Compound  System  Theory  Remark  Impurity segregation energy with respect to the substitutional position in bulk W (negative = attractive) [eV]
W (bcc) sigma-5 (210)[001] symmetric tilt boundary containing Re  substituting for W 0.3 Å from the boundary plane, one solute atom per 0.90 nm²  DFT (r2SCAN)  this method missed its lab check  -0.57